Computed values

## Si-H cleavage step SiF₃-H + HF + H₃O⁺ in water, extra explicit H2O: 3, etchant: 1 mol/L, preassociated, mechanism: associative
DLPNO-CCSD(T)/CBS//B3LYP-D4 plus ωB97M-V/SMD solvation results
remark: this method missed its lab check; the change with temperature is unreliable
log10(k_Eyring/s⁻¹) per bond at 80 °C with 1 mol/L pre-associated etchant: -0.7

## pre-reactive complex for gas-phase ligand exchange between GaH₂(CH₃) and BH₃ to form GaH₃ and BH₂CH₃, multiplicity = 1
ωB97X-D3(BJ) results
entropy difference ΔS vs. free reactants (298 K, 1 bar): -146.7 J/(mol K)
r_Ga–B (extra reactant–reactant bond): 2.20 Å
MBO of the extra Ga–B bond between the two reactants: 0.35
r_H–B (extra reactant–reactant bond): 1.29 Å
MBO of the extra H–B bond between the two reactants: 0.53
total Hirshfeld charge of the reactant 1 fragment: 0.23 e

## a free-standing (100) film of 6 cation layers cut from polar orthorhombic (Pca21) Hf0.5Zr0.5O2, polar axis c, Hf and Zr in alternate planes, 1×2 cell, bare, doped with 1 N for O and 1 F for O per 51 Å² cell, dopants in the middle layers
r²SCAN on r²SCAN+rVV10 geometries results
remark: not checked against measurements; the doped film is only metastable; its sign can depend on which middle layer the dopants took
vacuum-level step of the doped film minus that of the undoped film (each as the originally higher-level face minus the other): -0.43 eV

## amorphous In-Ga-O with In:Ga = 2:1, O atom (bonded to 4 In; 3.97 Å from the defect) at interstitial H (charge +1; as a hydroxyl; nearest metals In at 2.5 Å, In at 2.7 Å, In at 2.7 Å, In at 2.8 Å and In at 2.9 Å)
LAK on r²SCAN geometries results
remark: such values missed their lab check; a learned potential made the glass
NQCC C_Q for ¹⁷O: 2.59 MHz

## Si₀.₅Ge₀.₅(100) surface with OH on the Si atom and H on the Ge atom of every dimer, on alternating sides of the dimer row, etch step (*GeH)(*Si)2Si(OH) + H2O(g) + H2O(g) → (*GeH)(*Si)Si(OH)2 + *SiH + H2O(g) (H2O breaking the Si-Si back bond, with a second H2O as the proton's relay), scission of the 2.36 Å bond at the Si center initially coordinated by one O (1.66 Å), two Si (2.35, 2.36 Å) and one Ge (2.47 Å), 1.22 nm² cell
transition-state theory on r²SCAN+rVV10 results
remark: this method missed its lab check on barriers; one random arrangement of the alloy
log base 10 of the per-second reaction rate constant of the adsorbed species at 25 °C: -17.3
log base 10 of the per-second reaction rate constant of the adsorbed species at 250 °C: -5.4
log base 10 of the per-second reaction rate constant of the adsorbed species at 600 °C: 0.9

## GaN(101̄0) with one NH₂ on each surface Ga atom and one H on each surface N atom, O atom (in O2; bonded to O) of reacted O3 (split into H2NO (with NH2 from the slab, with no bond to the surface) and O2 (on Ga)), θ = 1.01 nm⁻²
r²SCAN on r²SCAN+rVV10 geometries results
remark: other products may be lower
Q_Bader of O (ground state): -0.23 e

## monoclinic HfO2 in P21/c, Se on O's site, charge -1, spin 1/2, on the O site with 3 Hf at a mean 2.08 Å, about C1 symmetry, nucleus: Hf with 7 O at 2.04 to 2.26 Å, 6.71 Å from the atom with the most spin
r²SCAN on HSE06 geometries results
remark: hardly checked against measurements for such a metal; the orbital term is left out, and may be large; the isotropic part lacks core polarization
¹⁷⁷Hf Fermi contact hyperfine interaction: 7.43 MHz
axial part (A∥ − A_iso)/2 of the ¹⁷⁷Hf hyperfine tensor: 0.11 MHz

## amorphous Ga-Zn-O with Ga:Zn = 1:1, H atom (neighbours Zn at 1.65 Å (which has 3 O), Zn at 1.72 Å (3 O); nearest O at 2.84 and 2.85 Å) at interstitial H (charge -1; as H on metal; nearest metals Zn at 1.7 Å, Zn at 1.7 Å, Zn at 3.2 Å, Ga at 3.3 Å and Ga at 3.3 Å)
r2SCAN results
remark: such values missed their lab check, which had only other elements; a learned potential made the glass; usually not the lowest form at this charge
quadrupolar coupling C_Q(²H): 0.058 MHz
EFG asymmetry parameter η: 0.51

## thermal ALD of Ir on Ir(211) from Ir(EtCp)(cod), then O3, then H2, doses: 10 Pa for 2 s then 100 Pa for 10 s then 100 Pa for 10 s, with 5 s purges, cod: 1,5-cyclooctadiene
a mean-field microkinetic model on optB88-vdW//rev-vdW-DF2 (worse than guessing on published processes) results
remark: this model missed its lab check; every site acts as a step edge in the model; the precursor already loosens a ligand as it lands; the model has no sink for the precursor's carbon, so any that stays limits growth; no growth of Ir; that may be false, as this functional puts deposition too far uphill
net Ir growth per cycle at 200 °C: 0.012 atoms/nm²
net Ir growth per cycle at 300 °C: 0.0069 atoms/nm²

## aqueous-phase germanium–silicon bond oxidation of GeH(OH)₂-SiH₃ (a model cluster for SiGe) with H₂O₂ as the oxidant and F⁻ present, 3 more explicit waters, c(etchant) = 1 mol/L, etchant preassembled, oxidation in multiple steps
ωB97M-V/C-PCM//B3LYP-D4 results
remark: this method missed its lab check; ωB97M-V's barriers for Ge and SiGe are far above those from measured etch rates
Gibbs free energy barrier at 25 °C (largest rise from the reactants or any preceding minimum): 64.9 kJ mol⁻¹
log10(k_Eyring/s⁻¹) per bond at 25 °C with 1 mol/L pre-associated etchant: 1.4

## bare AlN(10-10), surface Al atom (bonded to 3 N, and to N of the adsorbate; level with the adsorbate-free surface's top heavy atom) beside intact adsorbed Hf(NMe2)4, coverage 0.59 per nm²
r²SCAN ΔSCF on r²SCAN+rVV10 geometries results
remark: its lab check passed, but had no case like this; partly dissociated, with a bond stretched by over 18%; its calibration, in a metal, may not carry over
Al 2p3/2 binding energy (referenced to the vacuum level of the adsorbate-free surface, calibrated to one measured line): 78.10 eV

## the gas-phase silylation Pt(CH3)2(cod) + Si2Cl6 → Pt(SiCl3)(CH3)(cod) + SiCl3CH3, cod: 1,5-cyclooctadiene
transition-state theory with Eckart tunneling on PBE0-D3(BJ)//ωB97X-D3(BJ) results
remark: not checked against measurements; part of the path wasn't followed, so the barrier may be higher
common logarithm of the high-pressure limiting rate coefficient in cm³ molecule⁻¹ s⁻¹ at 100 °C: -34.1
common logarithm of the high-pressure limiting rate coefficient in cm³ molecule⁻¹ s⁻¹ at 200 °C: -30.4
common logarithm of the high-pressure limiting rate coefficient in cm³ molecule⁻¹ s⁻¹ at 300 °C: -28.0
common logarithm of the high-pressure limiting rate coefficient in cm³ molecule⁻¹ s⁻¹ at 400 °C: -26.3